| crystal | system | method | shortest O-Ru distance (adsorbate O, surface Ru) [Å] | O–H bond length in the adsorbate [Å] |
|---|---|---|---|---|
| H2O adsorbed on Ru(0001) precovered with 2.9 PF3 per nm² | 1.02 nm² cell | rev-vdW-DF2 | 2.27 | 0.98 |